Compound	Symmetry	Functional	ħω_p [eV]	rms Fermi velocity ⟨v_F²⟩^(1/2) [×10⁵ m/s]	Product of resistivity and mean free path [×10⁻¹⁶ Ω m²]	Minimum unscreened plasma frequency [eV]	Maximum plasma energy ħω_p [eV]	Best-axis ρλ [×10⁻¹⁶ Ω m²]
intermetallic TiNi2Ga2	Pmmn, orthorhombic	DFT-r2SCAN	3.69	4.19	16.2	1.72	4.58	10.9
intermetallic PdAgAu6	Amm2, orthorhombic	DFT-r2SCAN	7.17	10.5	10.5	7.13	7.24	10.2
Sc6InAs2Se3	C2/m	DFT-r2SCAN	3.05	4.77	26.1	2.83	3.20	23.8
Y6Sb5S	C2/m, monoclinic	r²SCAN+rVV10	3.01	7.20	39.5	2.91	3.14	36.3
intermetallic Ti2Ni5Pt	Pbam, orthorhombic	DFT-r2SCAN	2.33	3.71	43.0	2.18	2.44	39.6
CaInGa2	P4/mmm	DFT-r2SCAN	7.68	11.3	9.65	7.54	7.76	9.44
ordered Ga0.8125Al0.1875	P1, triclinic	DFT-r2SCAN	7.78	10.9	9.51	7.45	8.16	8.90
intermetallic BaCuIn3	I4mm, tetragonal	DFT-r2SCAN	5.27	8.50	15.4	4.67	5.54	13.7
intermetallic SrCa11	P6/mmm, hexagonal	DFT-r2SCAN	2.00	2.80	40.4	1.95	2.10	34.1
intermetallic Ni6GaAl5	Cmmm, orthorhombic	DFT-r2SCAN	6.70	7.16	8.09	6.62	6.83	7.93
intermetallic SrCuAg	I-4m2, tetragonal	DFT-r2SCAN	4.21	6.49	19.8	3.82	4.88	13.6
intermetallic Ca2PtAu	Amm2, orthorhombic	DFT-r2SCAN	4.53	7.39	18.8	3.61	5.46	13.5
Y3Mg3Pd2Ga	P-62m	DFT-r2SCAN	3.80	4.05	15.3	2.58	5.48	7.69
Y3Mg2Au4	Amm2	DFT-r2SCAN	4.10	4.75	15.4	3.54	4.70	10.2
intermetallic CaIrInGa	C2/m, monoclinic	DFT-r2SCAN	4.37	5.66	15.4	2.80	5.24	10.8
La2Pd3PtGe4 (lanthanum palladium platinum germanide)	P-4m2, tetragonal	DFT-r2SCAN	4.45	5.13	13.6	2.75	5.09	10.5
intermetallic Mg3InGa	P2_1/m, monoclinic	DFT-r2SCAN	7.04	11.2	11.9	6.66	7.59	10.4
Pd8PtAl2	C2/m	DFT-r2SCAN	3.20	2.67	16.2	2.87	3.52	13.5
Ti2TaGe2 (titanium tantalum germanide)	P4/mbm, tetragonal	DFT-r2SCAN	3.34	3.97	18.4	3.07	3.81	13.3
intermetallic MoRh4Pt7	P-1, triclinic	DFT-r2SCAN	4.57	3.05	7.94	3.98	5.41	6.03
LiAg3Cl6 (lithium silver chloride)	Cmmm, orthorhombic	DFT-r2SCAN	0.77	1.53	142	0.63	0.97	87.7
KCuZrTeS2	Cmcm, orthorhombic	r²SCAN+rVV10	0.46	2.06	551	0.06	0.69	253
Ta3Te4Se2	P3m1, trigonal	r²SCAN+rVV10	1.82	2.84	44.5	0.12	2.22	29.7
PtVS2 (platinum vanadium sulfide)	P6_3/mmc, hexagonal	DFT-r2SCAN	3.72	5.20	20.3	1.56	4.42	14.8
intermetallic Sr2InGa2	P4/mbm, tetragonal	DFT-r2SCAN	3.90	4.66	17.4	2.08	4.54	13.6
Zr4Ti2C3Sb3	C2/c	DFT-r2SCAN	3.95	4.39	14.5	2.87	4.41	11.6
scandium monosilicide	Cmcm, orthorhombic	DFT-r2SCAN	3.30	4.02	19.5	2.86	3.89	15.1
MnBe12	I4/mmm	DFT-r2SCAN	4.16	5.47	17.5	3.75	4.88	12.9
CaLa2Te3 (calcium lanthanum telluride)	Immm, orthorhombic	r²SCAN+rVV10	3.76	5.96	21.4	2.96	4.27	18.0
Pr2AuP3 (praseodymium gold phosphide)	Pnma, orthorhombic	DFT-r2SCAN	1.36	4.32	119	0.85	1.92	66.6
intermetallic Ba2SrPt2	P4/mbm, tetragonal	DFT-r2SCAN	1.89	3.76	56.5	1.81	1.93	56.3
CaLaNi4Si2 (calcium lanthanum nickel silicide)	P-6m2, hexagonal	DFT-r2SCAN	5.30	5.95	10.9	1.89	6.35	7.71